DFT results

Task: estimate the r2SCAN ΔSCF on r2SCAN+rVV10 geometries result for a Cl atom (bonded to 3 Rh of the surface) of reacted SiCl2 (split into ClSi (on Rh) and Cl (on Rh)) on clean Rh(111) (surface concentration Γ = 1.01 nm⁻²) (remark: not checked against measurements; other products may be lower).
Answer: ΔBE(Cl 2p3/2) vs. Cl bonded to Si in SiCl2(g) (adsorbate-free surface work function Φ added) -2.39 eV, initial-state part of BE(Cl 2p3/2) + Φ(adsorbate-free surface) − BE(2p3/2 of Si-bonded Cl in SiCl2 gas) 0.97 eV and final-state contribution to the Cl 2p3/2 core-level shift relative to Cl bonded to Si in gas-phase SiCl2, with the work function of the adsorbate-free surface added -3.36 eV

Q: What does r2SCAN+rVV10 give for wz-ZnO with a cation-site Be concentration of 8.33% ((0001) film, εxx = εyy = -3%, single SQS cell (Zn44Be4O48))?
A: The mean qB(Zn) is 1.29 e, the mean qB(Be) is 1.76 e and the mean qB(O) is -1.33 e.

Task: estimate the optB88-vdW//r2SCAN+rVV10 result for the reaction O-[C3H9Si]* + MoCl5 → O-MoCl4* + [C3H9Si]Cl at a full inhibitor layer of (dimethylamino)trimethylsilane (bound by SiMe3(NMe2) + H* → SiC3H9* + C2H7N; 2.7 per nm²), less one molecule per cell, on model native oxide of W: a-WO3, 4.1 OH nm⁻² (in-plane cell area 1.46 nm²) (remark: not checked against measurements; one patch of a glass that a learned potential made; other bonds change too).
Answer: ΔE, separated reactants → separated products 0.78 eV

Task: estimate the PBEsol on r2SCAN+rVV10 geometries result for a shorted SrRuO3(001)/PbTiO3(001)/SrRuO3(001) MFM stack (tetragonal P4mm ferroelectric, RuO2 electrode termination) (film: 13 cation layers, termination: PbO, electrodes: SrRuO3 (cubic perovskite) strained to the film, model: abrupt single-domain) (remark: the same calculation in HSE06 missed its lab check; a band edge is near the Fermi level in r2SCAN+rVV10, so carriers may spill into the film).
Answer: n-type Schottky barrier with polarisation pointing away from the interface 0.92 eV, Φn (P pointing toward the interface) -0.04 eV, hole Schottky barrier height with polarization pointing away from the interface 0.69 eV and depth of the valence-band maximum below the electrode Fermi level (P toward the interface) 1.65 eV

Q: What does ωB97X-D3(BJ) give for gaseous TeCl3⁻ (singlet, anion of: tellurium trichloride)?
A: The zero point energy (ZPE) is 0.075 eV.

Q: What does LC-ωPBE-D3(BJ)/SMD//B3LYP-D4 with no outer waters give for the reaction [TeO(OH)5]⁻ + C2H5NO2 ⇌ [TeO(C2H4NO2)(OH)4]⁻ + H2O in aqueous solution (ligand, in any protonation state: glycinate) (remark: not checked against measurements, and ωB97M-V/SMD's mean absolute error on binding constants is 8.1 log units)?
A: The decadic logarithm of Keq at 25 °C is -3.0.

Q: What does r2SCAN-D4//ωB97X-D3(BJ) give for the gas-phase ion-pair formation e⁻ + ZnMe(dmp) → Zn(dmp)⁺ + CH3⁻ + e⁻ (dmp: 3-dimethylaminopropyl) (remark: not checked against measurements)?
A: The thermochemical onset at 0 K is 8.82 eV.

Q: What does PBEsol ΔSCF on HSE06 geometries give for an O atom (bonded to 3 Al at 1.77 to 2.00 Å; 2.2 Å from the defect's centre; 5.4 Å into the amorphous Al2O3 from the interface) at an O vacancy (charge +2; 5.1 Å into the amorphous Al2O3 from the interface) in a stack of a-Al2O3-coated a-InGaZnO4 (remark: atoms' shifts narrowly missed their lab check; one small model of the interface; includes a wider rearrangement of the stack)?
A: The XPS binding-energy shift of O 1s from the same atom's defect-free value is 0.95 eV, the initial-state O 1s binding energy shift relative to the same atom in the defect-free structure is 1.14 eV and the screening part of the defect-induced O 1s core-level shift (same atom, with vs. without the defect) is -0.19 eV.